First-principles data

compound & space group & case & functional & ΔE$_f$ [eV] \\
\hline
BaMgS2O8 & R-3 & neutral Mg vacancy, 48-atom cell, from the pure elements & PBEsol & 10.3 \\